Calculated properties

HSE06 run on orthorhombic In2Sn5 [Immm], (0 1 0) facet, 11.2 Å thick (remark: doubtful: it includes the strain energy of another functional's geometry) finished: surface energy = 0.34 J/m²
GFN1-xTB (tight binding) run on trigonal ordered Ge0.6875Si0.3125 [P3m1], neutral Ge vacancy (site 11 of 11), supercell of 48 atoms finished: theoretical gap between filled and empty levels = 0.000 eV
PBEsol run on tetragonal AuInMg2 [P4/mmm], Ca substitutional on Mg, sublattice concentration 1/16 finished: substitution energy = -0.45 eV
r²SCAN-L run on SnHf2MoS8 [C2/m] finished: density of states within about 0.4 eV of the Fermi level = 0.402 states/eV per atom
PBEsol run on hcp Co [P63/mmc], (0001) surface, 13.9 Å film finished: work function = 5.13 eV [observed: work function = 5.2 eV (single crystal, (0001) face, angle-resolved photoemission)]
WC run on tetragonal Si3Y [I4/mmm], Hf substitutional on Y (site 1 of 2), 12.5% Hf-doped finished: density of states within about 0.4 eV of the Fermi level = 0.380 states/eV per atom
AM05 run on tetragonal ordered Ga0.75Al0.25P [I-42m], Sn substitutional on P, sublattice concentration 1/16 (remark: doubtful: it includes the strain energy of another functional's geometry) finished: substitution energy = 2.20 eV
BLYP run on monoclinic ordered Mg0.5Zn0.5O [P2/m], neutral F at an interstitial site, supercell of 32 atoms (remark: doubtful) finished: net spin moment of the cell = 0.500 μB, largest spin moment on one atom = 0.209 μB